Simulation summary

Y2SbSe (R-3m) by PET-OMat-S (machine-learned potential) -> K0 68 GPa
Au1 Ir1 O2 (P63/mmc) by MACE-MPA-0 (machine-learned potential) -> K0 120 GPa
Mg6 S5 Se1 (P-62m) by PBEsol -> K0 75 GPa
Co2NiGe3 (C2/m) by r2SCAN (remark: doubtful: it relaxed to a cell whose proportions differ from the given one's by over 8%) -> K0 111 GPa
Ag1 Hf1 (P4/nmm) by PBEsol -> K0 133 GPa
Co1 Ge1 N2 (P63/mmc) by vdW-DF2 -> K0 143 GPa
La3P2Se (Immm) by PBEsol -> K0 79 GPa
Ag1 Cl6 In1 Li2 (R3) by MACE-MPA-0 (machine-learned potential) -> K0 26 GPa
Nb1 V1 W2 (P4/mmm) by PBEsol -> K0 254 GPa
As6 C6 Mn2 Ru1 (P-31m) by HSE06 -> K0 21 GPa
As1 Co5 (Cmmm) by PBEsol -> K0 218 GPa
Cd1 Cs1 I6 Y1 (P312) by PBE0-1/3 -> K0 10 GPa
Ge4 S1 Se2 Te1 (Cmmm) by r2SCAN -> K0 61 GPa
Al3 N1 P2 (P-4m2) by PBEsol -> K0 109 GPa
Ge2 Hg1 Ni1 Y1 (I-4m2) by HSE06 -> K0 100 GPa
C1 N1 Nb2 W2 (P3m1) by PET-MAD-S 1.6 (machine-learned potential) -> K0 262 GPa